Calculated properties

Ag2ZnSnS4 (I-42m), +0.5% isotropic strain within the (001) plane | optB86b-vdW | volume per atom 23.0 Å³ per atom
TaRuNiZn (F-43m) | PBEsol | E_f -0.24 eV/atom
CaRuNiO6 (P312) | r2SCAN | density 4.585 g/cm3 | nearest-neighbor distance averaged over all atoms 1.914 Å | lattice parameter along the a axis 4.960 Å | cell length c 5.030 Å | mean bond length between the Ca site and its 6 nearest neighbours 2.368 Å
Na2LaYSe4 (P2/m) | HSE06 | calculated band gap 2.81 eV
ZrSn2S5Se (P3m1) | BEEF-vdW (remark: doubtful: it relaxed to a cell whose proportions differ from the given one's by over 8%) | calculated band gap 0.57 eV
NbVRuC (P-3m1) | MACE-MPA-0 (machine-learned potential) | softest optical mode frequency at q = 0 (negative if unstable) 48.73 cm^-1
NbCuZn2 (P4/mmm) | PBEsol | DOS within ~0.2 eV of EF 0.384 states/eV per atom | mean carrier speed at the Fermi energy 6.503 10⁵ m/s | modulus of rigidity (Hill average) 64.58 GPa | Young's modulus (Voigt–Reuss–Hill average) 169.3 GPa | C11 224.2 GPa | C12 108.2 GPa
CaCdSi (Cmcm) | PBEsol | DOS within ~0.4 eV of EF 0.228 states/eV per atom | largest normal-mode wavenumber at the simulation cell's Brillouin-zone center 303.9 cm^-1
ordered Ga0.5Al0.5As0.5Sb0.5 (P3m1), -1.2% isotropic strain within the (0001) plane | HSE06 | calculated lowest direct bandgap 0.993 eV
InAg4Sn (C2/m), in the unit cell of AuAg4Sn | r2SCAN | softest optical mode frequency at q = 0 (negative if unstable) 61.35 cm^-1
LiCuGa2Se4 (I-4), -0.75% [110] uniaxial strain | PBEsol (remark: without LO-TO splitting) | ω_max(Γ) 378 cm^-1
AlBN2 (Pm) | rev-vdW-DF2 | softest optical mode frequency at q = 0 (negative if unstable) 273.5 cm^-1 | average lattice thermal conductivity at 300 K 65.58 W/m-K | orientation-averaged phonon thermal conductivity at 300 K for isotopically pure material 66.30 W/m-K